First-principles data

Within HISS, interstitial O near the interface of SiO2 on 4H-SiC(1-100) (0.1 Å into the amorphous SiO2 from interface 2, bonded to 3 Si at charge +2, bonded to 2 Si at charge -2) (remark: one site in one model; one charge is only metastable; its rebonding leaves an atom further out short of a bond; the same calculation in HSE06 missed its lab check) is found to have a 0/-1 trap level above the valence band edge of 4H-SiC of 3.75 eV.